Calculated properties

KSr7Cu4(AsO4)7(SO4) (Pm) by r²SCAN+U => shear modulus of elasticity 21 GPa, Young modulus 55 GPa
La3GaHf5Se3S10 (C2/m, no. 12) by DFT (PBEsol) => heat of formation -1.7 eV per atom
SrSnTe2 (Pmn21, no. 31) by r2SCAN meta-GGA => ρ_calc 5.36 g cm⁻³, energy relative to competing phases 29 meV atom⁻¹, energy of cohesion 3.52 eV per atom
Rb3TaO4 (Pnma) by HSE06 hybrid DFT => calculated band-gap energy 5.2 eV
CuReO4 (Pnma, no. 62) by r²SCAN+U+rVV10 => magnetic moment 0.0 μ_B/atom
Sc3InS6 (R3, no. 146) by the study of doping limits (r²SCAN, against HSE06's band edges) => n-type doping limit below the conduction band minimum 0.10 eV, p-type Fermi-level pinning energy above the valence-band maximum 0.70 eV
Hf10Ga3C6 (Pm, no. 6), compare: mixture by BEEF-vdW against the same mixture relaxed again => BEEF-vdW energy relative to the mixture of competing phases 104 meV atom⁻¹
Y3C (Immm, no. 71) by rev-vdW-DF2 => volume per atom 25 A^3/atom
NiCoCrNbO6 (R-3, no. 148) by r²SCAN+rVV10 => ρ_calc 5.81 g cm⁻³, energy relative to competing phases 41 meV atom⁻¹, energy of cohesion 5.88 eV per atom
W5Re24 (I-43m) by r2SCAN meta-GGA => heat of formation 0.0 eV per atom
CaSi2B2O8 (Pnma, no. 62) by DD-r²SCANH => calculated band-gap energy 9.9 eV
Cu3AuZn2 (C2/m, no. 12) by r2SCAN meta-GGA => ρ_calc 10.84 g cm⁻³, energy relative to competing phases 23 meV atom⁻¹, energy of cohesion 3.11 eV per atom, DOS at E_F 0.27 per eV per atom
CdTe (Pnnm, no. 58) by HSE06 hybrid DFT => calculated lowest direct bandgap 1.64 eV; vs experiment: CdTe (sphalerite, F-43m): band gap = 1.5 eV (at Γ)
BaPb2Hf2S7(100) surface (Cmc21, no. 36) by r2SCAN meta-GGA => E_surf 0.2 J m-2
CsSc8Ge4N3 (P4/mmm, no. 123) by r2SCAN meta-GGA => shear modulus of elasticity 33 GPa, Young modulus 82 GPa
LuTa3O9 (P21/m) by r2SCAN meta-GGA => heat of formation -3.3 eV per atom
Ni2ZrSb (Pnma, no. 62) by r2SCAN meta-GGA => ρ_calc 8.42 g cm⁻³, energy relative to competing phases 210 meV atom⁻¹, energy of cohesion 4.79 eV per atom, DOS at E_F 0.65 per eV per atom
Tl2TiF6 (P-3m1, no. 164) by DFT (PBEsol) => shear modulus of elasticity 9 GPa, Young modulus 26 GPa
Mg12C15H16Br24 (P3) by HSE06 hybrid DFT => calculated band-gap energy 2.9 eV
ThB2O5 (P3121, no. 152) by r2SCAN meta-GGA => bulk modulus B 216 GPa
Nd2LuPt2 (R-3, no. 148) by r2SCAN meta-GGA (remark: 4f moments left out) => magnetic moment 0.0 μ_B/atom
Nd3Cu4Ge4 (Immm, no. 71) by r2SCAN meta-GGA => volume per atom 19 A^3/atom
La2TbAu2As4(11-3) surface (C2/m, no. 12) by DFT-LDA => E_surf 0.7 J m-2
Zn19SnTe20 (I-4, no. 82) by the study of doping limits (r²SCAN+rVV10, against HSE06's band edges) => p-type Fermi-level pinning energy above the valence-band maximum -0.71 eV, n-type doping limit below the conduction band minimum 1.45 eV